Crystal  Symmetry  System  Functional  Remark  Result
Sn2CuLi2  I4_1/amd, No. 141  -  HSE  doubtful: it includes the strain energy of another functional's geometry  formation energy -0.33 eV atom⁻¹
GaFe4Ti5(101)  P4/mmm, No. 123  5.7 Å slab  r²SCAN  -  mean distance to the closest neighbouring atom 2.393 Å; separation of the film's two opposite outermost atomic planes 4.847 Å; minimum atomic pair distance r_min 2.297 Å
tetratantalum hafnium pentacarbide(110)  I4/m, No. 87  10.0 Å slab  GGA-PBEsol  -  specific surface energy 2.92 J/m²
thallium tetracyanoborate  C2/c, No. 15  Ge incorporated on the C sublattice (Ge_C), 1 of 16 replaced  optB88-vdW  doubtful: it includes the strain energy of another functional's geometry  substitution energy E_sub 2.61 eV